First-principles data

| compound | case | method | remark | result |
|---|---|---|---|---|
| single Mo adatom on the Si-terminated C11b MoSi2(112) surface | surface atoms displaced to the lowest-energy structure found in the as-cut cell | PBEsol + transition-state theory with r2SCAN vibrations | the same calculation in r2SCAN missed its lab check on pure metals' adatoms; a lower path may exist; may depend on the cell's size; uses lower magnetic states in which it wasn't relaxed; this form of the face wouldn't be stable in equilibrium; may not be converged with the cell's size | log10 of the surface mass-transport diffusivity δD in cm³/s at 100 °C (across [11-1], stoichiometric crystal) -58.8; log10 of the surface mass-transport diffusivity δD in cm³/s at 300 °C (across [11-1], stoichiometric crystal) -41.1; log10 of the surface mass-transport diffusivity δD in cm³/s at 400 °C (across [11-1], stoichiometric crystal) -36.2 |
| missing silicon atom on the C11b WSi2(103) surface terminated by a mixed silicon–tungsten layer | ideal truncation of the bulk crystal | PBEsol + transition-state theory with r2SCAN vibrations | the same calculation in r2SCAN missed its lab check on pure metals' adatoms; this ideal face wouldn't be stable in equilibrium; may not be converged with the cell's size | log10 of the surface mass-transport diffusivity δD in cm³/s at 100 °C (across [010], stoichiometric crystal) -49.8; log10 of the surface mass-transport diffusivity δD in cm³/s at 300 °C (across [010], stoichiometric crystal) -35.5; log10 of the surface mass-transport diffusivity δD in cm³/s at 400 °C (across [010], stoichiometric crystal) -31.6 |